| Compound | Symmetry | System | Functional | Formation energy [eV] |
|---|---|---|---|---|
| FeCo2Al4 | I4/mmm | neutral Co-on-Al antisite, 28-atom cell, from the pure elements | GGA-PBEsol | 1.58 |